natrochalcite (NaCu2H3S2O10): calculated and measured properties

Density. Calculations give 3.52 g/cm³ with r2SCAN and 3.52 g/cm³ with r2SCAN+U. Experiment gives 3.49 g/cm³ (natrochalcite, measured specific gravity).